Simulation summary

Formula; Space group; System; Functional; Remark; Result
TiN(111), with a full layer of O in the places of the next N, after adsorbing 9.7 F per nm²; -; 0.93 nm² cell; r²SCAN+rVV10; a rebuilt layer, which a real surface needn't reach; "q_F from Bader charge analysis, averaged over added F with 2 Ti in the first coordination shell -0.69 e; mean bonded F-Ti interatomic distance, added F attached to 2 Ti 1.985 angstrom"
isolated neutral Mn–In atom pair; -; lowest electronic state found, relative to the separate atoms; scalar-relativistic LDA; not checked against measurements; "interatomic potential at 2.2 Å -0.705 eV; interatomic potential at 2.4 Å -1.393 eV; interatomic potential at 2.6 Å -1.606 eV"
monoclinic ZrO2; P2_1/c; diffusion of interstitial Ni, path: the lowest for long-range travel within one plane, charge 0; DFT (PBEsol); not checked against measurements; "migration energy 1.76 eV; volume of migration, defined as +∂Em/∂p 7.4 Å3; dE_m/dε for in-plane biaxial strain, (001) plane (ε > 0 in tension) -99 meV/%; slope of the hopping barrier versus tensile strain for uniaxial loading along [100] -54 meV/%"
Gd,Nb-codoped polar orthorhombic Hf0.5Zr0.5O2 (Pca2₁) with 12.5% Gd and 12.5% Nb on the cation sites; -; stress-free, one quasi-random Hf12Zr12Gd4Nb4O64 cell; r²SCAN+rVV10; -; "mass per unit volume 8.007 g cm⁻³; effective polar optical phonon frequency 287 cm^-1"
the aqueous equilibrium [Ga(H2O)6]³⁺ + C4H4O6²⁻ ⇌ [Ga(C4H4O6)(H2O)4]⁺ + 2 H2O; -; ligand, in any protonation state: L-tartrate; PBE0-D3(BJ)/SMD//B3LYP-D4 with 12 explicit outer waters; "the same calculation in ωB97M-V/SMD missed its lab check; the method's mean absolute error on like measurements is 2.2 log units"; binding constant expressed as log10 K at 25 °C 8.2
gaseous tetrachlorooxomolybdenum (MoOCl4); -; Mo atom (bonded to O and 4 Cl), isolated molecule; r²SCAN ΔSCF on r²SCAN+rVV10 geometries; "its lab check passed, but lacked some of these elements; functionals disagree widely; less sure for a transition metal in a compound"; "core-level Mo 3d5/2 binding-energy shift (relative to Mo bonded to 6 C in gaseous hexacarbonylmolybdenum) 5.23 eV; initial-state part of the Mo 3d5/2 shift (relative to Mo bonded to 6 C in gaseous hexacarbonylmolybdenum) 4.94 eV; final-state (screening) part of the Mo 3d5/2 shift (relative to Mo bonded to 6 C in gaseous hexacarbonylmolybdenum) 0.29 eV"
amorphous Si3N4 film surface with NH2 and NH site densities of 4.3 and 4.3 nm⁻², respectively; -; "reaction N-H* + HfCl4 → N-HfCl3* + HCl at a full inhibitor layer of pivalic acid (bound by tBuCOOH + NH2* → C5H9O2* + NH3; 3.4 per nm²), 1.16 nm² cell, gas at 10 Pa"; transition-state theory on r²SCAN+rVV10; "not checked against measurements; from a constrained structure, not a true saddle; its edge-sharing tetrahedra may be unusually reactive; one patch of a glass that a learned potential made; the final products' energy is unknown; the slab has a lower form; with estimated vibrations"; "common logarithm of the net per-site reaction rate in s⁻¹ at 150 °C, competition from other reactions ignored -38.4; common logarithm of the net per-site reaction rate in s⁻¹ at 250 °C, competition from other reactions ignored -31.4; common logarithm of the net per-site reaction rate in s⁻¹ at 350 °C, competition from other reactions ignored -26.7"
OH-terminated α-cristobalite SiO2(101) bearing 4.9 single Si–OH groups per square nanometer; -; "O atom (in C5H13OSi; bonded to C and Si; accepting 2 H bonds from O) of the adsorbed product of the step O-SiMe2(NMe2)* + iPrOH → O-SiMe2(OiPr)* + HNMe2 (earlier: SiMe2(NMe2)2 binds at O-H and loses NMe2 as HNMe2), coverage 0.61 per nm²"; r²SCAN ΔSCF on r²SCAN+rVV10 geometries; "its lab check passed, but had no case like this; the product may have lower forms"; "O 1s core-electron binding energy (CEBE) from the adsorbate-free substrate's vacuum level on a scale anchored to one measured line 538.10 eV; O 1s core-level shift with respect to the substrate line 0.12 eV; initial-state contribution to the substrate-referenced oxygen 1s binding-energy shift 0.46 eV; final-state term of ΔEB(O 1s) relative to the substrate peak -0.34 eV"
gas-phase reaction RuCp2 + H2 → RuCpH + CpH; -; -; ωB97M-V//PBE0-D3(BJ); "not checked against measurements; the saddle lies below the separated products; oxidative addition wasn't searched"; "enthalpy of activation, ΔH‡, at T = 298 K for a single step, with separated reactants as the zero of enthalpy 207.0 kJ mol⁻¹; single-step Gibbs energy of the transition state relative to separated reactants at 298 K and 1 bar 233 kJ mol⁻¹; single-step Gibbs energy of the transition state relative to separated reactants at 500 K and 1 bar 252 kJ mol⁻¹; single-step Gibbs energy of the transition state relative to separated reactants at 700 K and 1 bar 271 kJ mol⁻¹"
metal-ferroelectric-metal stack of (001)-oriented P4mm BaTiO3 and V(001) electrodes at zero bias; -; 17 cation planes thick, ending in BaO, bcc V strained to fit the film, abrupt single-domain model, polarity named as it started, planes counted from the interface that the polarization points away from; r²SCAN+rVV10; "not checked against measurements; the electrode is strained by up to 5.9%; the film lost most of its polarization as it relaxed"; "cation ⟨q_Bader⟩ in cation layer 7 1.56 e; cation ⟨q_Bader⟩ in cation layer 8 2.26 e; cation ⟨q_Bader⟩ in cation layer 9 1.55 e; cation ⟨q_Bader⟩ in cation layer 10 2.25 e; cation ⟨q_Bader⟩ in cation layer 11 1.55 e; cation ⟨q_Bader⟩ in cation layer 12 2.25 e"
Rh; Fm-3m; in tension along [210], other stresses relaxed; r2SCAN meta-GGA; this method missed its lab check; "theoretical tensile strength, taken at the first true-stress peak 21.7 GPa; ideal strength to Young's modulus ratio 0.056"
Rh3ScC; Pm-3m; r2SCAN structure; r²SCAN with spin–orbit coupling; its Fermi surface is small, so slight doping could change this greatly; vF (Fermi-surface average) 3.43 ×10⁵ m/s
polar Pca2₁ phase of Hf0.5Zr0.5O2 with 6.25 cat.% Ce; -; (111) film at -2% biaxial strain, one quasi-random Hf15Zr15Ce2O64 cell; r²SCAN+rVV10; not checked against measurements; "average low-frequency dielectric constant at constant strain 23.1; clamped out-of-plane dielectric constant of the film (static) 24.5; mean optical dielectric constant 5.04; low-frequency dielectric constant along [100], the long axis, at constant strain 20.0; b-axis static k value at fixed strain 24.3; static k value along the polar c axis at fixed strain 25.0"
zinc-blende GaAs; F-43m; P replacing Ga (P_Ga), charge +1, Td symmetry, local vibrational mode: the only one, 3-fold degenerate; HSE06 at r²SCAN's lattice; "the cell may be too small; may lie within the host's longitudinal optical band"; ω_harm (64-site cell, 1 k-point) 319 cm^-1
180° domain wall on the (21-30) plane in wurtzite CdSe; -; an IDB* with a kink every 2½ cells, whose step moves those kinks, at +3% biaxial strain across the polar axis; r²SCAN+rVV10; "not checked against measurements; small changes of the gap are unreliable"; "calculated energy gap (of a single domain, on the supercell's k-mesh) 1.0 eV; calculated energy gap (with the walls, on the supercell's k-mesh) 1.0 eV; valence band maximum referenced to the monodomain VBM 0.02 eV; CBM shift with respect to the single domain 0.02 eV"
Σ9 (111)/(-1-15)[1-10] asymmetric tilt grain boundary in rock-salt TaC; -; -; r2SCAN meta-GGA; not checked against measurements; "grain boundary energy 2.046 J/m2; V_exc per unit area 0.33 angstrom"